Calculated properties

With GGA-PBEsol, we obtain for Sn_Bi in La3CoBi in I4/mcm (1 in 6) a substitution energy E_sub of 0.21 eV.
Calculations on W_Al (6-fold site) in δ-Pd2Al3 in P-3m1 (1 in 18) with HSE yield a substitution energy E_sub of 4.85 eV.
Calculations on Mn substituting for V in VTe2 in P-3m1 (1 in 9) with r²SCAN+rVV10 (remark: doubtful: it includes the strain energy of another functional's geometry) yield a substitution energy E_sub of -0.32 eV.
Calculations on Fe_Mn in phi-Mn3Al10 (1 in 6) with GGA-PBEsol yield a substitution energy E_sub of -0.25 eV.
Calculations on Sb_C in Sc4C3 in I-43d (1 in 12) with GGA-PBEsol yield a substitution energy E_sub of 2.23 eV.
Calculations on Fe_V (site 3 of 5) in V11Ru in C2/m (1 in 22) with DFT-LDA (remark: doubtful: it includes the strain energy of another functional's geometry) yield a substitution energy E_sub of -0.77 eV.
Calculations on Zn substituting for Ga in FeNiGa2 in P4/mmm (1 in 16) with vdW-DF2 (remark: doubtful: it includes the strain energy of another functional's geometry) yield a substitution energy E_sub of -0.15 eV.
Calculations on S_N (site 5 of 6) in Zn3Al2Zr3N8 in Cm (1 in 16) with GGA-PBEsol yield a substitution energy E_sub of -0.54 eV.
Calculations on Al substituting for In (site 2 of 3) in In3B3P5As in P3m1 (1 in 9) with GGA-PBEsol yield a substitution energy E_sub of -1.36 eV.
Calculations on Sb_Si in Sc2Rh5B2Si in P4/mbm (1 in 4) with HSE yield a substitution energy E_sub of 0.98 eV.
Calculations on Bi substituting for Sn (next to 2 Ge and 2 Sn) in Si2GeSn in Pmm2 (1 in 8) with MACE-MPA-0 (machine-learned potential) yield a substitution energy E_sub of 0.42 eV.
With PET-OMAD-S+D3(BJ) (machine-learned potential), we obtain for Hg_Zn in Cu2ZnSiSTe3 in Cm (1 in 4) a substitution energy E_sub of 0.62 eV.
With MS1, we obtain for F_O (1-fold site) in SrCaS2O8 in P-3m1 (1 in 24) (remark: doubtful: it includes the strain energy of another functional's geometry) a substitution energy E_sub of 1.52 eV.
With r²SCAN+SOC, we obtain for Se substituting for Sb in In4GaP3Sb2 in F222 (1 in 6) (remark: doubtful: it includes the strain energy of another functional's geometry) a substitution energy E_sub of -0.41 eV.
Calculations on Ni_Cu in Hf2CuAs4 in P-4m2 (1 in 4) with SevenNet-0 (machine-learned potential) yield a substitution energy E_sub of -0.57 eV.
Calculations on C_N in InGaNAs in Pmc2_1 (1 in 8) with GGA-PBEsol yield a substitution energy E_sub of 2.28 eV.
With r²SCAN+D3(BJ), we obtain for P_N (site 1 of 3) in Ta2Nb4CN5 in P-6m2 (1 in 20) a substitution energy E_sub of 3.05 eV.
With HSE06+D3(BJ), we obtain for Bi_Pt (site 3 of 4) in SnPt4S7Se3 in P3m1 (1 in 12) (remark: doubtful: it includes the strain energy of another functional's geometry) a substitution energy E_sub of 1.78 eV.
Calculations on Sb_S in Be2SSe in I-42d (1 in 8) with PET-OMat-S (machine-learned potential) yield a substitution energy E_sub of 3.91 eV.
With HSE, we obtain for Fe_Co in Co2CuSi2 in P4/mbm (1 in 12) a substitution energy E_sub of 1.11 eV.
With r²SCAN+D3(BJ)-ATM, we obtain for Te_Sb (next to 3 Al and 1 Ga) in GaAl3Sb4 in Pmm2 (1 in 16) a substitution energy E_sub of 0.69 eV.
With GGA-PBEsol, we obtain for Hg_Au (site 2 of 2) in Au3Cu in Pmmn (1 in 24) a substitution energy E_sub of 0.14 eV.
With r²SCAN, we obtain for Au substituting for Al (site 1 of 2) in D022 TaAl3 in I4/mmm (1 in 27) a substitution energy E_sub of 0.72 eV.
With DFT-LDA, we obtain for Ta substituting for Np in NpSi3 in P4/mmm (1 in 8) (remark: doubtful: it includes the strain energy of another functional's geometry) a substitution energy E_sub of 1.54 eV.